| Formula | Method | Remark | Result |
|---|---|---|---|
| V(110) on SrHfO3(001) (orthorhombic perovskite structure) | r2SCAN+rVV10 with HSE06 band edges | - | Ec − EF at the interface 1.06 eV |
| CaCN2(01-12)/SiO2(110) [I-42d] heterostructure | r2SCAN+rVV10 with HSE06 band edges | - | valence band offset ΔEv (positive if lower in SiO2) 2.80 eV; conduction band offset ΔEc (positive if lower in SiO2) -0.175 eV |
| InP(111)B covered by Bi2Se3O10(100) | r2SCAN+rVV10 | - | work of separation (WoS) 0.914 J/m²; shortest film–substrate distance 1.55 Å; interface dipole potential -0.0336 eV |
| Sr3SiO5(101) covered by TaS2(0001) | r2SCAN+rVV10 | - | shortest film–substrate distance 1.57 Å; interface dipole potential 1.97 eV |
| Cu(111) covered by CrO2(110), fit 3 | r2SCAN+rVV10 | - | work of separation (WoS) 2.28 J/m²; shortest film–substrate distance 1.91 Å; work function difference (CrO2 minus Cu) 1.09 eV |
| Pm-3m AuZn(100) on I41/amd HfSiO4(110), fit 2 | r2SCAN+rVV10 with HSE06 band edges | this method failed a lab check: a barrier's change between two metals on one substrate | Ec − EF at the interface 2.18 eV; EF − Ev at the interface 5.11 eV |
| CaSO4(001) covered by Te3SeO8(001) | r2SCAN+rVV10 | - | work of separation (WoS) 0.344 J/m²; shortest film–substrate distance 2.43 Å; interface dipole potential -0.831 eV |
| 2D heterostructure In2Se3-oct/In2Se3-tet | r2SCAN+rVV10 with HSE06 band edges | unreliable, as it has next to no gap; this method failed a lab check: barrier for holes | valence band offset ΔEv (positive if lower in In2Se3-oct) 1.22 eV |
| InS(010) covered by GeSe(100) | r2SCAN+rVV10 | - | work of separation (WoS) 0.536 J/m²; shortest film–substrate distance 2.38 Å; interface dipole potential -2.53 eV |
| CdP2(100)/AlSb(110) heterostructure | r2SCAN+rVV10 with HSE06 band edges | - | valence band offset ΔEv (positive if lower in AlSb) -0.334 eV; conduction band offset ΔEc (positive if lower in AlSb) 0.229 eV |
| ThO2(111) covered by Na2Te(111) | r2SCAN+rVV10 | - | work of separation (WoS) 0.348 J/m²; shortest film–substrate distance 2.37 Å; interface dipole potential -0.0952 eV |
| Cccm SrGa2Te4(010) on R-3m GaGeTe(0001) | r2SCAN+rVV10 | - | work of separation (WoS) 0.251 J/m²; shortest film–substrate distance 3.50 Å; interface dipole potential 0.0163 eV |